| Formula | Symmetry | Functional | Remark | Mixing energy relative to Nb₃B₂ and Nb₃C₂ in the P4/mbm structure [meV/atom] |
|---|---|---|---|---|
| Nb3BC | Pmc21 | optB88-vdW | doubtful: it includes the strain energy of another functional's geometry | 4.023 |